Relaxed structures from a DFT study of these cases:
- bis(ethylcyclopentadienyl)ruthenium adsorbed on a full inhibitor layer of butanethiol (bound by BuSH + NH2* → C4H9S* + NH3; 3.4 per nm²) on Si(100)-(2×1), with one NH2 and one H on each dimer, and every NH2 on the same side of the row
- the reaction Si-H* + Ru(EtCp)2 → Si-Ru(EtCp)* + EtCpH (Ru(EtCp)2 = bis(ethylcyclopentadienyl)ruthenium) at a full inhibitor layer of butanethiol (bound by BuSH + NH2* → C4H9S* + NH3; 3.4 per nm²) on Si(100)-(2×1), with one NH2 and one H on each dimer, and every NH2 on the same side of the row
- the reaction [C4H9S]* + Ru(EtCp)2 → EtCp* + [C4H9S]Ru(EtCp) (Ru(EtCp)2 = bis(ethylcyclopentadienyl)ruthenium) at a full inhibitor layer of butanethiol (bound by BuSH + NH2* → C4H9S* + NH3; 3.4 per nm²) on Si(100)-(2×1), with one NH2 and one H on each dimer, and every NH2 on the same side of the row
- bis(ethylcyclopentadienyl)ruthenium adsorbed on a full inhibitor layer of butanethiol (bound by BuSH + NH2* → C4H9S* + NH3; 3.4 per nm²), less one molecule per cell, on Si(100)-(2×1), with one NH2 and one H on each dimer, and every NH2 on the same side of the row
- the reaction Si-H* + Ru(EtCp)2 → Si-Ru(EtCp)* + EtCpH (Ru(EtCp)2 = bis(ethylcyclopentadienyl)ruthenium) at a full inhibitor layer of butanethiol (bound by BuSH + NH2* → C4H9S* + NH3; 3.4 per nm²), less one molecule per cell, on Si(100)-(2×1), with one NH2 and one H on each dimer, and every NH2 on the same side of the row
- the reaction N-H* + Ru(EtCp)2 → N-Ru(EtCp)* + EtCpH (Ru(EtCp)2 = bis(ethylcyclopentadienyl)ruthenium) at a full inhibitor layer of butanethiol (bound by BuSH + NH2* → C4H9S* + NH3; 3.4 per nm²), less one molecule per cell, on Si(100)-(2×1), with one NH2 and one H on each dimer, and every NH2 on the same side of the row
- the reaction [C4H9S]* + Ru(EtCp)2 → EtCp* + [C4H9S]Ru(EtCp) (Ru(EtCp)2 = bis(ethylcyclopentadienyl)ruthenium) at a full inhibitor layer of butanethiol (bound by BuSH + NH2* → C4H9S* + NH3; 3.4 per nm²), less one molecule per cell, on Si(100)-(2×1), with one NH2 and one H on each dimer, and every NH2 on the same side of the row

They can include metastable forms and reference structures, such as a clean host or a free molecule. Learned potentials proposed many of the starting structures, and made any amorphous part.

A slab (C19H57NRuS3Si56), relaxed in r2SCAN+rVV10 with the first 32 atoms held:
137
Lattice="10.8715 0 0 0 10.8715 0 0 0 32.5" pbc="T T F"
H 0.806 0.806 6.005
H 6.239 0.804 6
H 1.912 1.912 6.005
H 7.35 1.914 6
H 3.524 3.524 6.005
H 8.957 3.522 6
H 4.63 4.63 6.005
H 10.068 4.632 6
H 0.804 6.239 6
H 6.242 6.242 6.005
H 7.348 7.348 6.005
H 1.914 7.35 6
H 3.522 8.957 6
H 8.959 8.959 6.005
H 4.632 10.068 6
H 10.066 10.066 6.005
Si 0 0 6.928
Si 5.436 0 6.928
Si 2.718 2.718 6.928
Si 8.154 2.718 6.928
Si 0 5.436 6.928
Si 5.436 5.436 6.928
Si 2.718 8.154 6.928
Si 8.154 8.154 6.928
Si 4.077 1.359 8.287
Si 9.513 1.359 8.287
Si 1.359 4.077 8.287
Si 6.795 4.077 8.287
Si 4.077 6.795 8.287
Si 9.513 6.795 8.287
Si 1.359 9.513 8.287
Si 6.795 9.513 8.287
Si 8.136 0.021 9.645
Si 5.462 2.692 9.642
Si 8.175 5.417 9.631
Si 2.699 5.455 9.637
Si 0.021 8.139 9.648
Si 5.417 8.177 9.637
Si 10.848 2.732 9.656
Si 2.727 10.852 9.65
Si 4.072 4.067 10.914
Si 6.79 6.786 10.91
Si 9.512 9.519 10.94
Si 1.327 1.327 10.959
Si 6.804 1.362 11.078
Si 9.507 4.094 11.068
Si 1.372 6.798 11.065
Si 4.088 9.521 11.065
Si 2.716 2.7 12.225
Si 5.436 5.425 12.231
Si 8.148 8.147 12.231
Si 10.833 10.847 12.336
Si 2.75 8.147 12.449
Si 5.443 0.004 12.474
Si 8.158 2.735 12.464
Si 0.008 5.448 12.455
Si 4.001 1.423 13.724
Si 1.419 3.993 13.691
Si 6.723 4.147 13.724
Si 4.171 6.731 13.714
Si 9.47 6.89 13.712
Si 6.855 9.423 13.719
Si 9.541 1.345 13.792
Si 1.344 9.521 13.761
Si 2.195 0.505 14.912
Si 4.908 3.231 14.94
Si 3.202 4.947 14.901
Si 7.694 5.93 14.911
Si 10.383 8.694 14.933
Si 0.526 2.222 14.985
Si 5.986 7.606 14.956
Si 8.541 10.446 14.98
H 2.545 0.203 16.329
H 7.592 2.44 16.316
H 8.077 5.579 16.311
H 5.241 2.867 16.354
H 4.955 10.076 16.515
N 0.285 2.704 16.64
S 2.263 5.526 16.761
S 7.744 0.12 16.929
H 0.817 3.521 16.93
H 3.593 9.024 16.946
Ru 9.674 9.611 16.892
S 5.711 7.858 17.065
C 7.997 1.936 17.199
H 9.061 2.157 17.243
C 4.61 9.313 17.219
H 0.389 1.954 17.315
H 1.438 8.263 17.254
H 10.087 6.744 17.352
H 4.287 4.696 17.785
C 10.211 7.704 17.831
C 0.535 8.523 17.786
H 6.964 4.425 17.865
H 4.384 1.028 18.115
C 3.422 5.244 18.161
H 6.196 2.131 18.364
C 7.26 2.378 18.45
H 3.772 6.221 18.499
H 2.917 0.2 18.553
C 4.684 9.839 18.645
C 7.41 3.876 18.7
H 8.474 4.14 18.703
C 9.279 8.359 18.673
C 0.358 9.627 18.659
C 3.97 0.303 18.826
H 2.411 3.499 18.903
H 8.28 8.022 18.907
H 5.738 9.961 18.917
H 1.086 10.391 18.876
H 0.794 5.428 19.042
C 9.905 9.565 19.166
H 9.993 1.487 19.328
H 7.634 1.826 19.318
C 2.715 4.487 19.273
H 4.263 9.097 19.334
C 1.506 5.217 19.846
H 8.235 10.618 19.946
H 5.701 4.038 20.02
C 6.76 4.308 20.007
H 3.44 4.31 20.077
C 4.092 0.829 20.249
H 6.831 5.388 20.15
H 1.825 6.193 20.231
C 9.296 10.487 20.174
C 9.992 0.965 20.288
H 3.573 1.781 20.373
H 5.141 0.983 20.519
H 0.158 0.849 20.608
H 0.456 3.461 20.55
H 7.234 3.821 20.863
C 0.811 4.419 20.939
H 3.668 0.12 20.965
H 9.492 1.604 21.018
H 9.329 9.98 21.147
H 10.82 4.955 21.339
H 1.49 4.207 21.77

A slab (C19H57NRuS3Si56), relaxed in r2SCAN+rVV10 with the first 32 atoms held:
137
Lattice="10.8715 0 0 0 10.8715 0 0 0 32.5" pbc="T T F"
H 0.806 0.806 6.005
H 6.239 0.804 6
H 1.912 1.912 6.005
H 7.35 1.914 6
H 3.524 3.524 6.005
H 8.957 3.522 6
H 4.63 4.63 6.005
H 10.068 4.632 6
H 0.804 6.239 6
H 6.242 6.242 6.005
H 7.348 7.348 6.005
H 1.914 7.35 6
H 3.522 8.957 6
H 8.959 8.959 6.005
H 4.632 10.068 6
H 10.066 10.066 6.005
Si 0 0 6.928
Si 5.436 0 6.928
Si 2.718 2.718 6.928
Si 8.154 2.718 6.928
Si 0 5.436 6.928
Si 5.436 5.436 6.928
Si 2.718 8.154 6.928
Si 8.154 8.154 6.928
Si 4.077 1.359 8.287
Si 9.513 1.359 8.287
Si 1.359 4.077 8.287
Si 6.795 4.077 8.287
Si 4.077 6.795 8.287
Si 9.513 6.795 8.287
Si 1.359 9.513 8.287
Si 6.795 9.513 8.287
Si 8.137 0.018 9.646
Si 5.464 2.69 9.642
Si 10.845 2.742 9.648
Si 8.174 5.415 9.638
Si 2.698 5.456 9.637
Si 0.019 8.139 9.648
Si 5.416 8.176 9.641
Si 2.731 10.853 9.644
Si 1.337 1.348 10.931
Si 4.078 4.072 10.91
Si 6.797 6.793 10.917
Si 9.513 9.519 10.943
Si 6.802 1.354 11.082
Si 9.503 4.085 11.08
Si 1.366 6.796 11.068
Si 4.081 9.52 11.069
Si 2.721 2.706 12.216
Si 5.44 5.426 12.227
Si 8.161 8.142 12.248
Si 10.857 10.867 12.293
Si 8.155 2.714 12.484
Si 0.002 5.446 12.464
Si 2.737 8.15 12.456
Si 5.441 10.867 12.48
Si 4.002 1.429 13.718
Si 1.426 3.996 13.683
Si 6.716 4.141 13.727
Si 4.163 6.724 13.707
Si 9.476 6.885 13.738
Si 6.853 9.416 13.728
Si 1.319 9.554 13.726
Si 9.578 1.322 13.784
Si 2.201 0.503 14.903
Si 4.899 3.232 14.942
Si 3.197 4.949 14.901
Si 7.688 5.919 14.914
Si 5.975 7.593 14.949
Si 10.389 8.694 14.924
Si 0.54 2.231 14.98
Si 8.571 10.414 14.966
H 2.537 0.185 16.32
H 7.571 2.438 16.278
H 8.051 5.567 16.318
H 5.228 2.856 16.353
H 4.914 10.048 16.529
N 0.283 2.724 16.632
S 2.297 5.58 16.768
S 7.708 0.125 16.919
H 0.777 3.569 16.908
H 3.561 8.965 16.91
Ru 9.671 9.612 16.957
S 5.692 7.834 17.06
C 7.966 1.937 17.168
H 9.031 2.159 17.226
C 4.567 9.268 17.212
H 0.417 1.997 17.325
H 10.025 6.714 17.273
H 1.377 8.235 17.429
H 4.322 4.681 17.732
H 6.846 4.414 17.817
C 10.117 7.639 17.822
C 0.433 8.458 17.902
C 3.438 5.165 18.15
H 4.189 0.953 18.171
H 6.159 2.108 18.33
C 7.218 2.382 18.413
H 2.766 0.021 18.558
C 7.333 3.886 18.643
H 8.389 4.181 18.608
H 3.76 6.109 18.593
C 9.121 8.241 18.631
C 4.6 9.769 18.648
H 2.455 3.332 18.69
H 8.108 7.889 18.761
C 0.166 9.53 18.797
C 3.807 0.184 18.853
H 5.645 9.943 18.931
H 0.805 5.214 19.03
H 0.86 10.304 19.084
C 2.739 4.278 19.168
C 9.689 9.421 19.229
H 7.605 1.849 19.286
H 4.218 8.989 19.318
H 9.835 1.306 19.513
C 1.516 4.921 19.81
H 7.973 10.475 19.904
H 3.463 4.026 19.953
H 5.672 3.999 20.026
C 6.716 4.315 19.966
H 6.745 5.399 20.089
C 9.006 10.307 20.223
C 3.876 0.676 20.291
H 0.492 3.08 20.304
H 1.819 5.851 20.307
H 3.281 1.58 20.436
C 9.72 0.76 20.453
H 4.907 0.907 20.575
H 7.245 3.864 20.811
C 0.83 3.993 20.802
H 10.715 0.607 20.875
H 3.505 10.788 20.984
H 9.164 1.395 21.145
H 8.939 9.759 21.172
H 10.828 4.464 21.256
H 1.509 3.698 21.606

A slab (C26H67NRuS3Si56), relaxed in r2SCAN+rVV10 with the first 32 atoms held:
154
Lattice="10.8715 0 0 0 10.8715 0 0 0 32.5" pbc="T T F"
H 0.806 0.806 6.005
H 6.239 0.804 6
H 1.912 1.912 6.005
H 7.35 1.914 6
H 3.524 3.524 6.005
H 8.957 3.522 6
H 4.63 4.63 6.005
H 10.068 4.632 6
H 0.804 6.239 6
H 6.242 6.242 6.005
H 7.348 7.348 6.005
H 1.914 7.35 6
H 3.522 8.957 6
H 8.959 8.959 6.005
H 4.632 10.068 6
H 10.066 10.066 6.005
Si 0 0 6.928
Si 5.436 0 6.928
Si 2.718 2.718 6.928
Si 8.154 2.718 6.928
Si 0 5.436 6.928
Si 5.436 5.436 6.928
Si 2.718 8.154 6.928
Si 8.154 8.154 6.928
Si 4.077 1.359 8.287
Si 9.513 1.359 8.287
Si 1.359 4.077 8.287
Si 6.795 4.077 8.287
Si 4.077 6.795 8.287
Si 9.513 6.795 8.287
Si 1.359 9.513 8.287
Si 6.795 9.513 8.287
Si 8.133 0.018 9.636
Si 10.85 2.742 9.637
Si 8.184 5.413 9.644
Si 2.692 5.459 9.644
Si 0.026 8.125 9.648
Si 5.415 8.174 9.636
Si 2.74 10.856 9.646
Si 5.443 2.704 9.655
Si 1.356 1.371 10.922
Si 4.048 4.081 10.946
Si 6.803 6.802 10.912
Si 9.515 9.512 10.916
Si 6.794 1.35 11.064
Si 9.53 4.081 11.079
Si 1.364 6.786 11.093
Si 4.075 9.502 11.07
Si 5.438 5.452 12.225
Si 8.16 8.157 12.243
Si 0.01 10.864 12.226
Si 2.671 2.733 12.285
Si 8.176 2.694 12.442
Si 0.023 5.42 12.508
Si 2.726 8.152 12.485
Si 5.438 10.853 12.458
Si 9.627 1.307 13.703
Si 3.983 1.385 13.685
Si 6.74 4.12 13.653
Si 4.177 6.75 13.741
Si 9.453 6.858 13.719
Si 6.873 9.452 13.738
Si 1.297 9.592 13.723
Si 1.403 4.005 13.855
Si 4.945 3.178 14.823
Si 2.194 0.525 14.939
Si 3.322 4.909 14.92
Si 7.655 5.89 14.874
Si 10.371 8.659 14.927
Si 8.691 10.381 14.917
Si 6.015 7.627 14.962
Si 0.421 2.241 15.112
H 5.233 2.865 16.244
H 2.666 0.043 16.275
H 7.855 2.183 16.341
H 7.949 5.505 16.279
H 10.719 8.333 16.349
N 10.549 2.456 16.642
H 9.983 1.603 16.724
H 3.163 7.571 16.676
H 6.425 1.241 16.791
S 3.527 5.219 17.029
H 5.63 10.197 16.96
S 8.427 10.797 17.02
C 7.451 1.479 17.076
H 1.653 6.739 17.09
S 6.101 7.835 17.097
H 1.038 4.676 17.164
C 2.713 6.823 17.338
H 9.977 6.28 17.516
H 4.213 9.293 17.519
C 5.296 9.389 17.615
H 0.618 10.72 17.63
H 9.138 4.77 17.742
H 6.742 4.042 17.957
H 2.884 1.259 18.131
C 0.431 4.65 18.056
C 9.973 5.368 18.13
H 5.495 2.885 18.329
C 0.83 0.42 18.52
C 7.49 2.081 18.474
Ru 0.407 2.544 18.58
C 6.49 3.223 18.64
H 2.297 9.256 18.637
H 8.509 2.434 18.69
C 2.009 1.206 18.759
C 2.886 7.196 18.801
H 0.969 8.153 18.915
H 9.085 8.291 18.926
H 3.939 7.417 18.996
C 5.703 9.64 19.061
H 6.776 9.851 19.086
H 5.058 0.823 19.168
H 7.277 1.302 19.215
C 2.004 8.368 19.204
C 0.935 4.534 19.364
H 2.63 6.338 19.424
H 9.794 0.255 19.631
C 10.793 0.659 19.572
H 1.985 4.452 19.603
C 9.799 5.672 19.593
H 7.755 6.292 19.59
H 5.561 8.719 19.64
H 3.859 10.537 19.698
C 4.927 10.764 19.732
C 1.839 1.842 20.035
C 8.992 8.008 19.978
C 6.413 3.737 20.069
C 8.685 6.511 20.124
H 5.692 4.554 20.15
C 10.834 5.149 20.28
H 7.38 4.112 20.408
H 8.19 8.608 20.411
C 0.541 1.543 20.535
H 2.563 2.486 20.511
H 9.925 8.261 20.486
C 2.066 8.653 20.697
H 6.108 2.942 20.755
H 3.096 8.806 21.028
H 1.494 9.547 20.957
C 5.355 0.097 21.178
H 6.411 0.371 21.246
H 9.109 2.987 21.159
H 8.516 6.278 21.18
H 1.658 7.811 21.264
H 0.086 5.199 21.357
H 8.808 1.293 21.553
H 4.773 0.884 21.663
H 5.218 10.05 21.756
C 10.859 1.942 21.864
C 9.357 2.187 21.858
H 0.512 2.839 22.206
H 0.229 1.153 22.588
H 9.002 2.471 22.85

A slab (C19H57NRuS3Si56), relaxed in r2SCAN+rVV10 with the first 32 atoms held:
137
Lattice="10.8715 0 0 0 10.8715 0 0 0 32.5" pbc="T T F"
H 0.806 0.806 6.005
H 6.239 0.804 6
H 1.912 1.912 6.005
H 7.35 1.914 6
H 3.524 3.524 6.005
H 8.957 3.522 6
H 4.63 4.63 6.005
H 10.068 4.632 6
H 0.804 6.239 6
H 6.242 6.242 6.005
H 7.348 7.348 6.005
H 1.914 7.35 6
H 3.522 8.957 6
H 8.959 8.959 6.005
H 4.632 10.068 6
H 10.066 10.066 6.005
Si 0 0 6.928
Si 5.436 0 6.928
Si 2.718 2.718 6.928
Si 8.154 2.718 6.928
Si 0 5.436 6.928
Si 5.436 5.436 6.928
Si 2.718 8.154 6.928
Si 8.154 8.154 6.928
Si 4.077 1.359 8.287
Si 9.513 1.359 8.287
Si 1.359 4.077 8.287
Si 6.795 4.077 8.287
Si 4.077 6.795 8.287
Si 9.513 6.795 8.287
Si 1.359 9.513 8.287
Si 6.795 9.513 8.287
Si 8.134 0.019 9.643
Si 5.462 2.692 9.647
Si 10.845 2.742 9.635
Si 8.168 5.423 9.647
Si 2.697 5.459 9.64
Si 5.414 8.174 9.643
Si 2.748 10.84 9.64
Si 0.017 8.14 9.651
Si 1.352 1.347 10.893
Si 4.08 4.08 10.916
Si 6.792 6.809 10.939
Si 9.508 9.523 10.942
Si 6.796 1.341 11.083
Si 9.506 4.079 11.068
Si 1.368 6.803 11.074
Si 4.084 9.502 11.086
Si 0.01 0.013 12.25
Si 2.715 2.696 12.195
Si 5.432 5.439 12.251
Si 8.144 8.174 12.276
Si 0.001 5.444 12.448
Si 8.165 2.698 12.462
Si 2.726 8.15 12.493
Si 5.448 10.844 12.495
Si 9.631 1.337 13.74
Si 3.98 1.396 13.683
Si 1.426 3.997 13.656
Si 6.733 4.118 13.7
Si 9.456 6.863 13.717
Si 1.304 9.597 13.733
Si 4.169 6.743 13.766
Si 6.88 9.459 13.821
Si 2.186 0.542 14.939
Si 4.907 3.19 14.857
Si 3.222 4.877 14.859
Si 7.693 5.879 14.913
Si 10.374 8.665 14.927
Si 0.515 2.325 15.019
Si 6.005 7.591 15.002
Si 8.728 10.409 14.972
H 7.881 2.187 16.207
H 2.618 0.142 16.318
H 5.159 2.85 16.282
H 8.086 5.511 16.305
H 10.699 8.336 16.344
H 2.477 7.282 16.504
N 0.103 2.863 16.597
H 6.549 1.285 16.936
H 0.949 6.475 16.92
H 10.332 2.177 16.998
S 2.834 4.964 17.01
S 8.605 0.042 17.074
C 7.594 1.575 17.069
S 5.852 7.624 17.143
H 5.697 10.029 17.098
C 1.996 6.589 17.204
H 6.727 4.087 17.582
H 4.173 9.305 17.662
C 5.263 9.251 17.732
Ru 1.501 3.253 17.999
H 1.839 9.148 18.203
H 3.825 1.679 18.347
H 1.417 0.458 18.392
C 7.767 2.369 18.36
H 8.767 2.816 18.382
H 5.717 3.004 18.508
C 6.71 3.465 18.482
C 2.155 7.065 18.635
H 0.388 8.299 18.692
C 1.676 1.363 18.923
C 2.959 2.022 18.891
H 3.225 7.153 18.859
C 1.459 8.394 18.903
H 5.625 0.662 19.191
H 7.7 1.695 19.223
H 6.837 9.327 19.175
C 5.744 9.392 19.17
H 1.755 6.301 19.308
C 0.792 2.159 19.698
C 2.877 3.182 19.719
C 6.893 4.351 19.705
H 7.84 4.893 19.656
H 10.486 5.284 19.713
H 6.096 5.094 19.767
H 5.376 8.544 19.76
H 4.209 10.739 19.847
C 5.302 10.695 19.818
H 10.626 1.936 19.904
H 3.666 3.9 19.884
C 1.533 3.317 20.169
C 1.665 8.856 20.339
H 1.193 9.822 20.527
H 6.886 3.763 20.628
H 2.73 8.955 20.569
C 10.498 4.88 20.729
H 9.764 4.075 20.771
H 1.243 8.132 21.042
C 1.017 4.372 21.093
H 1.732 5.198 21.121
C 5.861 10.869 21.223
H 6.954 10.864 21.212
H 10.172 5.662 21.417
H 5.531 0.939 21.667
H 5.535 10.058 21.878
H 0.996 3.956 22.108

A slab (C12H49NS3Si56), relaxed in r2SCAN+rVV10 with the first 32 atoms held:
121
Lattice="10.8715 0 0 0 10.8715 0 0 0 27.5" pbc="T T F"
H 0.806 0.806 6.005
H 6.239 0.804 6
H 1.912 1.912 6.005
H 7.35 1.914 6
H 3.524 3.524 6.005
H 8.957 3.522 6
H 4.63 4.63 6.005
H 10.068 4.632 6
H 0.804 6.239 6
H 6.242 6.242 6.005
H 7.348 7.348 6.005
H 1.914 7.35 6
H 3.522 8.957 6
H 8.959 8.959 6.005
H 4.632 10.068 6
H 10.066 10.066 6.005
Si 0 0 6.928
Si 5.436 0 6.928
Si 2.718 2.718 6.928
Si 8.154 2.718 6.928
Si 0 5.436 6.928
Si 5.436 5.436 6.928
Si 2.718 8.154 6.928
Si 8.154 8.154 6.928
Si 4.077 1.359 8.287
Si 9.513 1.359 8.287
Si 1.359 4.077 8.287
Si 6.795 4.077 8.287
Si 4.077 6.795 8.287
Si 9.513 6.795 8.287
Si 1.359 9.513 8.287
Si 6.795 9.513 8.287
Si 8.129 0.023 9.64
Si 5.455 2.699 9.646
Si 10.846 2.741 9.641
Si 8.166 5.421 9.648
Si 2.699 5.458 9.642
Si 0.027 8.13 9.64
Si 5.414 8.175 9.648
Si 2.748 10.842 9.64
Si 1.36 1.35 10.902
Si 4.078 4.085 10.931
Si 6.788 6.801 10.943
Si 9.513 9.511 10.909
Si 6.787 1.353 11.077
Si 9.501 4.076 11.074
Si 1.372 6.801 11.077
Si 4.085 9.511 11.091
Si 2.719 2.699 12.22
Si 8.164 8.166 12.248
Si 0.009 10.859 12.219
Si 5.426 5.444 12.274
Si 0.002 5.439 12.449
Si 8.142 2.706 12.47
Si 2.733 8.152 12.494
Si 5.445 10.867 12.497
Si 9.593 1.282 13.688
Si 3.99 1.42 13.729
Si 1.411 3.991 13.673
Si 6.716 4.125 13.737
Si 9.461 6.861 13.709
Si 1.293 9.585 13.718
Si 4.152 6.741 13.79
Si 6.892 9.454 13.76
Si 2.166 0.534 14.92
Si 0.456 2.251 14.939
Si 4.884 3.235 14.932
Si 3.165 4.921 14.927
Si 7.697 5.898 14.922
Si 10.394 8.635 14.939
Si 6.027 7.618 14.962
Si 8.726 10.367 14.963
H 2.5 0.171 16.329
H 7.99 2.22 16.314
H 5.185 2.89 16.348
H 8.079 5.561 16.325
H 10.763 8.274 16.341
H 5.466 10.314 16.433
N 10.759 2.746 16.493
S 2.195 5.254 16.811
H 4.004 9.413 16.848
H 6.592 1.306 16.912
H 0.497 3.358 17.024
C 7.638 1.55 17.105
H 10.388 2.001 17.072
S 5.981 8.047 17.059
C 5.036 9.607 17.15
S 8.609 10.868 17.057
H 4.289 6.167 17.578
H 7.029 4.107 17.788
H 4.418 1.251 17.994
C 3.516 5.557 18.048
H 3.946 4.592 18.323
H 1.428 7.476 18.337
H 3.013 8.207 18.335
C 7.792 2.213 18.467
H 3.154 0.193 18.576
H 8.831 2.529 18.602
H 5.83 3.084 18.552
C 6.87 3.419 18.625
C 5.101 10.159 18.565
C 4.19 0.495 18.757
H 6.14 10.421 18.795
C 2.319 7.627 18.951
H 7.583 1.484 19.259
C 2.956 6.278 19.266
H 4.816 9.375 19.276
H 2.231 5.638 19.783
C 7.084 4.152 19.94
H 8.106 4.53 20.016
H 6.409 5.005 20.031
H 3.791 6.424 19.963
H 1.494 9.368 19.951
C 4.313 1.102 20.147
C 1.956 8.412 20.203
H 3.674 1.981 20.258
H 5.342 1.409 20.354
H 6.909 3.492 20.794
H 1.249 7.856 20.824
H 2.839 8.617 20.815
H 4.024 0.38 20.914

A slab (C15H49NS2Si56), relaxed in r2SCAN+rVV10 with the first 32 atoms held:
123
Lattice="10.8715 0 0 0 10.8715 0 0 0 32.5" pbc="T T F"
H 0.806 0.806 6.005
H 6.239 0.804 6
H 1.912 1.912 6.005
H 7.35 1.914 6
H 3.524 3.524 6.005
H 8.957 3.522 6
H 4.63 4.63 6.005
H 10.068 4.632 6
H 0.804 6.239 6
H 6.242 6.242 6.005
H 7.348 7.348 6.005
H 1.914 7.35 6
H 3.522 8.957 6
H 8.959 8.959 6.005
H 4.632 10.068 6
H 10.066 10.066 6.005
Si 0 0 6.928
Si 5.436 0 6.928
Si 2.718 2.718 6.928
Si 8.154 2.718 6.928
Si 0 5.436 6.928
Si 5.436 5.436 6.928
Si 2.718 8.154 6.928
Si 8.154 8.154 6.928
Si 4.077 1.359 8.287
Si 9.513 1.359 8.287
Si 1.359 4.077 8.287
Si 6.795 4.077 8.287
Si 4.077 6.795 8.287
Si 9.513 6.795 8.287
Si 1.359 9.513 8.287
Si 6.795 9.513 8.287
Si 8.13 0.022 9.637
Si 5.45 2.7 9.647
Si 10.852 2.739 9.638
Si 8.174 5.419 9.649
Si 2.699 5.458 9.645
Si 0.029 8.125 9.643
Si 5.409 8.179 9.64
Si 2.744 10.849 9.649
Si 1.366 1.369 10.922
Si 4.073 4.083 10.938
Si 6.784 6.804 10.923
Si 9.516 9.51 10.905
Si 6.783 1.347 11.069
Si 9.525 4.079 11.071
Si 1.375 6.797 11.087
Si 4.076 9.501 11.089
Si 8.149 8.168 12.229
Si 0.016 10.854 12.216
Si 2.71 2.73 12.264
Si 5.43 5.451 12.257
Si 8.158 2.704 12.436
Si 0.026 5.43 12.475
Si 2.735 8.141 12.511
Si 5.435 10.856 12.485
Si 9.588 1.281 13.665
Si 3.99 1.404 13.723
Si 6.745 4.126 13.685
Si 9.448 6.859 13.675
Si 1.291 9.583 13.732
Si 1.432 4.019 13.781
Si 4.155 6.715 13.801
Si 6.875 9.445 13.751
Si 2.16 0.542 14.933
Si 0.43 2.242 14.943
Si 4.945 3.211 14.869
Si 7.702 5.889 14.899
Si 10.345 8.645 14.898
Si 8.701 10.378 14.933
Si 3.252 4.899 15.028
Si 6.028 7.6 14.959
H 2.499 0.187 16.343
H 8.093 2.246 16.35
H 5.31 2.881 16.274
H 8.096 5.545 16.297
H 1.944 7.786 16.261
H 10.612 8.272 16.312
N 10.673 2.733 16.475
H 5.806 10.318 16.589
H 4.188 9.606 16.689
H 6.633 1.361 16.821
H 10.304 1.975 17.041
H 0.417 3.31 17.038
C 3.176 5.134 16.952
S 8.592 10.846 17.035
C 7.671 1.559 17.09
H 4.213 5.463 17.13
S 5.94 7.974 17.069
C 5.174 9.633 17.159
C 2.291 7.574 17.283
H 3.35 7.847 17.284
H 3.37 2.914 17.46
C 2.87 3.852 17.649
C 2.227 6.115 17.558
H 7.271 4.137 17.805
H 1.596 9.492 18.013
H 4.896 1.28 18.12
H 0.477 8.173 18.328
C 1.536 8.436 18.284
H 3.365 0.479 18.391
C 7.766 2.158 18.485
H 5.911 3.264 18.484
C 1.861 4.069 18.526
C 1.46 5.46 18.468
C 6.981 3.462 18.616
C 5.077 10.066 18.613
H 8.819 2.35 18.723
C 4.392 0.55 18.764
H 6.086 10.107 19.039
H 0.698 5.908 19.092
H 7.409 1.432 19.224
H 1.419 3.322 19.174
H 4.525 9.311 19.184
H 1.952 8.311 19.287
C 7.212 4.143 19.958
H 6.648 5.075 20.03
H 8.27 4.379 20.096
C 4.385 1.053 20.2
H 3.914 2.035 20.273
H 5.402 1.141 20.59
H 6.903 3.499 20.786
H 3.84 0.367 20.853

A molecule (C11H18RuS), relaxed in r2SCAN+rVV10:
31
C11H18RuS
C -0.091 -1.033 -3.577
C 1.154 -0.259 -3.168
C 1.029 0.335 -1.769
C 2.201 1.139 -1.243
S 1.712 1.675 0.435
H -0.971 -0.386 -3.57
H 0.01 -1.453 -4.578
H -0.282 -1.857 -2.885
H 1.343 0.552 -3.878
H 2.031 -0.913 -3.198
H 0.121 0.993 -1.775
H 0.846 -0.527 -1.069
H 2.403 2.009 -1.873
H 3.111 0.535 -1.195
Ru -0.284 0.614 0.257
C -1.455 -0.888 1.235
C -1.074 0.167 2.151
C -0.305 0.026 3.424
C 0.781 -1.043 3.385
C -1.65 1.381 1.643
C -2.366 1.07 0.432
C -2.269 -0.333 0.208
H -1.17 -1.925 1.319
H 0.139 0.995 3.665
H -1.014 -0.199 4.231
H 1.498 -0.824 2.593
H 0.361 -2.033 3.202
H 1.314 -1.082 4.335
H -1.558 2.357 2.095
H -2.891 1.776 -0.193
H -2.675 -0.868 -0.637
